DFT-LDA predicts that a 2D form of Sn4S5Se3 in No. 6 (1L nanosheet) (remark: doubtful) has an electron affinity of 5.53 eV.

SevenNet-l3i5 (machine-learned potential) predicts that the (100) surface of VNbO4 in No. 44 (3.9 Å slab) has a surface energy of 0.41 J/m2.

DFT-LDA gives a neutral Nb-on-W antisite (Nb_W) (site 3 of 3) in NbW3S8 in No. 25 (cell size N_atoms = 24) (remark: doubtful) a density of states within about 0.4 eV of the Fermi level of 0.346 states/eV per atom.

EAM (force field) predicts that the (010) surface of Pt2AuAg in No. 12 (4.2 Å slab) has a surface energy of 1.87 J/m2.

MACE-MPA-0 (machine-learned potential) gives In3GaSb4 in No. 215 a formation energy of -0.13 eV/atom.

GGA-PBE gives MgSnSSe in No. 160 a calculated smallest direct gap of 0.631 eV.

HSE06@PBE predicts that K3Au3Sb2 in No. 166 has a calculated widest gap near the Fermi level of 1.388 eV and a calculated gap between filled and empty levels of 1.388 eV.

GGA-PBEsol gives a Si atom occupying an As lattice site (Si_As) (site 3 of 3) in Ga2Al2As3P in No. 6 (16.7% Si doping) a calculated widest gap near the Fermi level of 0.521 eV and a calculated gap between filled and empty levels of 0.000 eV.

GGA-PBE predicts that the (11-20) surface of MgSnN2 in No. 156 (6.9 Å slab) has an electron affinity of 4.72 eV.

GGA-PBEsol predicts that the (001) surface of SiGe in No. 51 (H-terminated 11.2 Å slab) has a calculated smallest direct gap of 1.058 eV.

DFT-LDA gives AlIn3As4 in No. 215 a volume of 25.9 Å³/atom.

r²SCAN+rVV10 gives the (11-20) surface of Zn2AsBr in R3m (6.1 Å film) a surface energy of 0.40 J/m2.

r²SCAN gives a Ti atom occupying a Sn lattice site (Ti_Sn) in Mg2SnSiO6 in No. 146 (1 out of 4) a lattice constant a of 5.001 Å, a lattice constant c of 13.62 Å, a mean distance from the doped site to its 6 nearest neighbours of 1.978 Å and a change in volume per atom of -1.198 %.

PBE+D3(BJ) predicts that a 2D form of WMoSe4 in No. 12 (thickness of 2 layers) has a cleavage energy of 0.59 J/m2.

GGA-PBEsol gives a (001)-cut slab of Ba2SnO4 (≈13-Å-thick layer) an electron affinity of 1.29 eV.

PBE0@PBE predicts that the (11-20) surface of Al2PAs in No. 160 (5.9 Å slab) has a calculated smallest direct gap of 1.604 eV.